PBE gives a neutral Li interstitial in NbS2Cl2 (C2/m) (30-atom cell) (remark: doubtful) a total spin moment per cell of 0.333 μ_B and a largest atomic spin magnetic moment of 0.045 μ_B.
HSE06 gives the (001) surface plane of rock salt SnTe (Fm-3m) (12.6 Å film) (remark: doubtful: the k-points may have missed a band edge, or a crossing of bands) a theoretical direct gap E_g,dir of 1.001 eV. Experimentally, bulk SnTe (Fm-3m) has a band gap of 0.18 eV.